Computed values

1. gaseous SnF(NH2)3, name: triamidofluorotin: CCSD(T)//ωB97X-D3(BJ) (remark: not checked against measurements) vertical ionization energy 10.23 eV, IE_ad 9.04 eV, EA_adiab 0.48 eV, anion VDE 2.01 eV
2. gaseous PbCl2, name: lead dichloride: PBE0-D3(BJ)//ωB97X-D3(BJ) (remark: not checked against measurements) vertical ionization energy 10.26 eV, IE_ad 9.85 eV, EA_vert 1.52 eV, EA_adiab 1.76 eV, anion VDE 1.93 eV
3. gaseous W(CO)2(N2), name: dicarbonyl(dinitrogen)tungsten: ωB97M-V//ωB97X-D3(BJ) (remark: not checked against measurements) vertical ionization energy 7.47 eV, EA_vert 1.52 eV, EA_adiab 1.57 eV, anion VDE 1.63 eV
4. gaseous W(CO)5(N2), name: pentacarbonyl(dinitrogen)tungsten: PBE0-D3(BJ)//ωB97X-D3(BJ) (remark: not checked against measurements) vertical ionization energy 8.36 eV, IE_ad 8.29 eV, EA_vert 0.68 eV, adiabatic electron affinity for forming the anion as weakly bound fragments 1.24 eV, E(neutral) − E(anion) at the optimised anion geometry (weakly bound fragments) 2.47 eV
5. gaseous Mo(CO)4(NH3), name: amminetetracarbonylmolybdenum: B2GP-PLYP-D3(BJ)//ωB97X-D3(BJ) (remark: not checked against measurements) vertical ionization energy 7.79 eV, IE_ad 7.59 eV, EA_vert 0.94 eV, EA_adiab 1.11 eV, anion VDE 1.35 eV
6. gaseous MoCpCl2, name: dichloro(cyclopentadienyl)molybdenum: PBE0-D3(BJ)//ωB97X-D3(BJ) (remark: not checked against measurements) vertical ionization energy 7.56 eV, IE_ad 7.22 eV, EA_vert 1.42 eV, EA_adiab 1.62 eV, anion VDE 1.79 eV
7. gaseous SiH3Et, name: ethylsilane: PBE0-D3(BJ)//ωB97X-D3(BJ) (remark: not checked against measurements) vertical ionization energy 10.65 eV, IE_ad 9.60 eV
8. gaseous LuCl, name: lutetium monochloride: PBE0-D3(BJ)//ωB97X-D3(BJ) (remark: not checked against measurements) vertical ionization energy 7.03 eV, IE_ad 6.96 eV
9. gaseous RuClBr3, name: tribromochlororuthenium: ωB97M-V//ωB97X-D3(BJ) (remark: not checked against measurements) vertical ionization energy 9.41 eV, IE_ad 9.38 eV, EA_vert 3.16 eV
10. gaseous Sn(O2CH)2, name: bis(formato)tin: PBE0-D3(BJ)//ωB97X-D3(BJ) (remark: not checked against measurements) vertical ionization energy 9.57 eV, IE_ad 9.18 eV, adiabatic electron affinity (rearranged anion) 1.06 eV, vertical electron detachment energy of the rearranged anion 1.98 eV
11. gaseous SnF4(NCMe), name: (acetonitrile)tetrafluorotin: r2SCAN-D4//ωB97X-D3(BJ) (remark: not checked against measurements) vertical ionization energy 12.03 eV, IP_ad (cation rearranges during geometry optimization) 10.63 eV, EA_vert 0.43 eV, adiabatic electron affinity for forming the anion as weakly bound fragments 2.32 eV, E(neutral) − E(anion) at the optimised anion geometry (weakly bound fragments) 4.49 eV
12. gaseous SiMe3(NHtBu), name: (tert-butylamino)trimethylsilane: ωB97M-V//ωB97X-D3(BJ) (remark: not checked against measurements) vertical ionization energy 8.31 eV, IE_ad 7.85 eV
13. gaseous BH2(NCO), name: (isocyanato)borane: PBE0-D3(BJ)//ωB97X-D3(BJ) (remark: not checked against measurements) vertical ionization energy 10.84 eV, IE_ad 10.44 eV, EA_adiab 0.39 eV, anion VDE 0.49 eV
14. gaseous SnOI2, name: diiodooxotin: PBE0-D3(BJ)//ωB97X-D3(BJ) (remark: not checked against measurements) vertical ionization energy 9.30 eV, IE_ad 8.93 eV, EA_adiab 3.03 eV
15. gaseous AlH2(NMe2), name: (dimethylamido)dihydridoaluminium: CCSD(T)//ωB97X-D3(BJ) vertical ionization energy 8.65 eV
16. gaseous TiCp2Me2, name: bis(cyclopentadienyl)dimethyltitanium: PBE0-D3(BJ)//ωB97X-D3(BJ) (remark: not checked against measurements) vertical ionization energy 8.07 eV, IE_ad 7.46 eV, EA_vert 0.39 eV, EA_adiab 0.75 eV, anion VDE 0.82 eV
17. gaseous TiCl(NH2), name: amidochlorotitanium: ωB97M-V//ωB97X-D3(BJ) (remark: not checked against measurements) vertical ionization energy 7.39 eV, IE_ad 7.18 eV, EA_vert 0.76 eV, EA_adiab 0.88 eV, anion VDE 0.91 eV
18. gaseous HCN, name: hydrogen cyanide: B2GP-PLYP-D3(BJ)//ωB97X-D3(BJ) vertical ionization energy 13.79 eV, IE_ad 13.53 eV
19. gaseous ZrF4(NCMe), name: (acetonitrile)tetrafluorozirconium: ωB97M-V//ωB97X-D3(BJ) (remark: not checked against measurements; probably too low, as the hole spreads too widely) vertical ionization energy 13.33 eV
20. gaseous BF3(NH3), name: amminetrifluoroboron: ωB97M-V//ωB97X-D3(BJ) (remark: not checked against measurements; unsure, as CCSD(T) disagrees) vertical ionization energy 13.19 eV
21. gaseous Sb(OEt)2, name: diethoxoantimony: CCSD(T)//ωB97X-D3(BJ) (remark: not checked against measurements) vertical ionization energy 7.32 eV, IE_ad 6.77 eV, EA_vert 0.91 eV, EA_adiab 1.29 eV, anion VDE 1.40 eV
22. gaseous ZnEtBr, name: bromo(ethyl)zinc: ωB97M-V//ωB97X-D3(BJ) vertical ionization energy 9.99 eV
23. gaseous SiMe2Br, name: bromodimethylsilicon: CCSD(T)//ωB97X-D3(BJ) (remark: not checked against measurements) vertical ionization energy 7.80 eV, IE_ad 6.71 eV, EA_vert 0.91 eV, EA_adiab 1.71 eV, anion VDE 2.37 eV
24. gaseous MoO2Cl2, name: dichlorodioxomolybdenum: ωB97M-V//ωB97X-D3(BJ) (remark: not checked against measurements) vertical ionization energy 12.05 eV, IE_ad 11.66 eV, EA_vert 2.10 eV, EA_adiab 2.79 eV, anion VDE 3.31 eV